Within r2SCAN ΔSCF on r2SCAN+rVV10 geometries, a surface Hf atom (bonded to 6 O, and to Cl of the adsorbate; 1.8 Å below the adsorbate-free surface's top heavy atom) beside intact adsorbed AlMe2Cl on surface-hydroxylated m-HfO2(-111) (2.3 OH_t and 2.3 OH_br per nm²) (coverage = 0.76/nm2) (remark: its lab check passed, but had no case like this; less sure for a transition metal in a compound) is found to have a ΔBE(Hf 4f7/2) vs. the substrate peak of 0.12 eV, an initial-state term of ΔEB(Hf 4f7/2) relative to the substrate line of 0.10 eV and a final-state term of ΔEB(Hf 4f7/2) relative to the substrate peak of 0.02 eV.